Simulation summary

Formula, Symmetry, System, Functional, Remark, Result
CaSc2O4, Fd-3m, -, SevenNet-l3i5+D3(BJ) (machine-learned potential), -, wavenumber of the lowest-lying optical phonon at the Brillouin zone centre (negative if imaginary) 144.0 cm⁻¹
MgCa₂F₆, P3̄1m, -, PET-MAD-S 1.6+D3(BJ) (machine-learned potential), -, B0 82 GPa
MgLuCu2, Fm-3m, -, TM, -, density of electronic states g(E) within roughly 0.2 eV on either side of the Fermi level 0.671 states/eV per atom; Fermi-surface average of vF 5.354 10⁵ m/s
Ti5Cu, Cmmm, -, r2SCAN+rVV10, -, ΔEf 0.04 eV per atom
ordered Rb₀.₅K₀.₅SbS₂, C2, +1.6% biaxial (001) strain at constant perpendicular cell length, PET-OMat-S+D3(BJ) (machine-learned potential), -, wavenumber of the lowest-lying optical phonon at the Brillouin zone centre (negative if imaginary) 43.93 cm⁻¹
Ba2SrPd6Sn3, C2/m, -, PET-MAD-S 1.6 (machine-learned potential), -, B0 55 GPa
Pb2Sn2SSe3, Pmm2, +0.75% uniaxial strain along [010], r2SCAN meta-GGA, -, unit-cell edge length a 4.250 Å; b lattice parameter 6.129 Å; cell parameter along the c axis 8.658 Å; ρ 6.780 g/cm^3; average nearest-neighbour interatomic distance 2.905 Å; shortest Se–X distance (X in the first shell) 2.914 Å
Cs3PS3, R3m, -1.5% uniaxial strain along [1-100], r2SCAN meta-GGA, -, volume 34.1 Å^3/atom
Mg2Cd3S4Se, R3m, +1.5% biaxial strain in the (10-10) plane, DSH, -, computed Eg^dir 2.575 eV
Ti₂Ge₅C₇, R3m, -, DFT (PBEsol), -, Debye temperature (elastic) 602.0 K
K3ZnF6, P-1, -, HSE03, -, VRH shear modulus G 12.64 GPa; VRH Young's modulus 33.82 GPa; νH 0.338; longitudinal sound speed in the polycrystalline material 4.195 km/s; isotropic aggregate VS 2.076 km/s; Debye temperature (elastic) 270.9 K
anti-CdCl2-type Y₂C, -, +1.6% biaxial (0001) strain at constant perpendicular cell length, PET-OMAD-S (machine-learned potential), without LO-TO splitting, ω_max(Γ) 391 cm⁻¹